As5Se50Te45 glass was studied in r2SCAN+rVV10 (remark: a learned potential made the glass), where its density ρ equals 5.105 g/cm^3, its elastic modulus equals 16.3 GPa, its average coordination number equals 2.18, its average bond distance equals 2.598 Å and its formation energy E_f equals 0.0909 eV atom⁻¹.
59SiO2-15.6Al2O3-25.4CaO glass (mol%) was studied in r2SCAN (remark: a learned potential made the glass), where its static relative permittivity equals 7.02.
Within r2SCAN+rVV10, Si0.75Zr0.25ON0.667 glass (remark: a learned potential made the glass) is found to have a density ρ of 3.406 g/cm^3, an elastic modulus of 129 GPa, an average cation coordination number of 4.44, an average bond distance of 1.834 Å and a formation energy E_f of -2.27 eV atom⁻¹.
amorphous Si54Li30Al16 oxide was studied in r2SCAN (remark: a learned potential made the glass), where its static relative permittivity equals 5.28.
Hf0.73Lu0.16Al0.11O0.746N0.746 glass was studied in r2SCAN with HSE06's shift (remark: a learned potential made the glass), where its theoretical optical band gap E_g from the Tauc plot equals 3.44 eV and its refractive index n at λ = 633 nm equals 2.401.
As26Ge20Te49Se5 glass was studied in r2SCAN (remark: a learned potential made the glass), where its static relative permittivity equals 17.4.
Within r2SCAN, 40.3Ta2O5-38.7TiO2-12.1La2O3-8.9Nb2O5 glass (mol%) (remark: a learned potential made the glass) is found to have a static relative permittivity of 22.6.
Y0.36Si0.35Al0.29O1.218N0.305 glass was studied in a learned potential, where its density ρ equals 3.770 g/cm^3, its number density of atoms equals 78.00 atoms/nm³ and its average cation coordination number equals 5.004.
amorphous Si77B23 oxide was studied in r2SCAN+rVV10 (remark: a learned potential made the glass), where its density ρ equals 2.151 g/cm^3, its elastic modulus equals 50.5 GPa, its average cation coordination number equals 3.76, its average bond distance equals 1.575 Å and its formation energy E_f equals -2.87 eV atom⁻¹.
Within r2SCAN, 57.5Ta2O5-42.5WO3 glass (mol%) (remark: a learned potential made the glass) is found to have a static relative permittivity of 17.3.
81.7ZnO·14.8Ga2O3·3.6In2O3 glass was studied in r2SCAN+rVV10 (remark: a learned potential made the glass), where its density ρ equals 5.364 g/cm^3, its elastic modulus equals 85.7 GPa, its average cation coordination number equals 4.22, its average bond distance equals 1.966 Å and its formation energy E_f equals -1.67 eV atom⁻¹.
57La2O3-43Nb2O5 glass (mol%) was studied in r2SCAN+rVV10 (remark: a learned potential made the glass), where its density ρ equals 5.661 g/cm^3, its elastic modulus equals 79.1 GPa, its average cation coordination number equals 6.67, its average bond distance equals 2.312 Å and its formation energy E_f equals -3.42 eV atom⁻¹.